Calculations on neodymium gallate (NdGaO3) in R-3c with HSE06 (remark: 4f levels left out) yield a calculated E_g of 5.71 eV. Experiment gives NdGaO3 (Pnma) a band gap of 3.8 eV (single crystal).

Calculations on LaIr3B in R3m with r2SCAN yield a crystal density of 15.25 g/cm³, an E_hull (compound itself excluded from the hull) of 13 meV/atom, an atomisation energy per atom of 6.98 eV/atom and a DOS(E_F) of 0.50 per eV per atom.

Calculations on magnesium metavanadate (MgV2O6) in C2/m with PBE0 yield a calculated E_g of 5.04 eV.

Calculations on Ra2Pt in P-3m1 with r2SCAN+rVV10 yield a formation energy from the elements of -0.59 eV/atom.

Calculations on Ti2V10W3Ag5 in P4/nmm with r2SCAN yield a highest magnetic moment on any atom of 0.95 μB, a magnetic polarization J of 0.00 T, an unsigned degree of spin polarisation at E_F of 0.00 % and an energy gain of the FM state over the most stable alternative spin configuration of -9.3 meV per magnetic atom.

With LDA, we obtain for PtAlO2 in R-3m a bulk modulus of 253 GPa.

With r2SCAN, we obtain for the (100) BiAsO3 surface in P2_1/c a surface energy of 0.10 J/m^2.

Calculations on NiPt3 in P4/mmm with r2SCAN yield a highest magnetic moment on any atom of 1.10 μB, a magnetic polarization J of 0.41 T, an unsigned degree of spin polarisation at E_F of 36 % and an energy gain of the FM state over the most stable alternative spin configuration of 21 meV per magnetic atom.

With r2SCAN, we obtain for HfMn2N in P4/nmm an atomic volume of 12.9 A^3/atom.

Calculations on Cu2SiO3 in Cmc2_1 with B3LYP yield a formation energy from the elements of -1.72 eV/atom.

Calculations on InAlAs2 in R3m with r2SCAN+rVV10 yield a crystal density of 4.79 g/cm³, an E_hull (compound itself excluded from the hull) of 25 meV/atom and an atomisation energy per atom of 3.59 eV/atom.

Calculations on the (101) ZnPSe2S surface in P-1 with r2SCAN yield a surface energy of 0.12 J/m^2.